Simulation summary

Within r2SCAN, tetragonal CdBeSi2P4 (space group I-42m) is found to have a K0 of 91 GPa.
Within r²SCAN+rVV10, tetragonal SnBeAg2S4 (space group I-42m) is found to have a K0 of 70 GPa.